DFT results

[r2SCAN+rVV10] α-cristobalite SiO2(101) with 4.9 single silanols per nm², reaction O-SiH2(NEt2)* + H2O → O-SiH(NEt2)(OH)* + H2 (co-reactant's ligand exchange; following O-H* + SiH2(NEt2)2 → O-SiH2(NEt2)* + HNEt2; the grafted Si is bonded to one O of the surface), 1.63 nm² cell: zero-point correction to the activation barrier (from the adsorbed state) = -0.11 eV, zero-point correction to the transition-state energy (relative to the separated reactants) = 0.00 eV, zero-point correction to the adsorption energy before reaction = 0.11 eV, zero-point correction to the reaction energy (from the separated reactants to the separated products) = -0.13 eV
[r2SCAN+rVV10] Ge(111) terminated with one F per outermost Ge atom, etch step (*Ge)3GeF + H2O(g) → (*Ge)2GeF(OH) + *GeH (H2O breaking the Ge-Ge back bond), surface unit cell of 1.25 nm²: zero-point correction to the activation barrier (from the adsorbed state) = -0.15 eV, zero-point correction to the transition-state energy (relative to the separated reactants) = -0.07 eV, zero-point correction to the adsorption energy before reaction = 0.08 eV, zero-point correction to the reaction energy (from the separated reactants to the product) = -0.01 eV